Computed values

According to r2SCAN+rVV10, AcScO3 [R3m, rhombohedral] has an atomic volume of 16.1 Å³ per atom.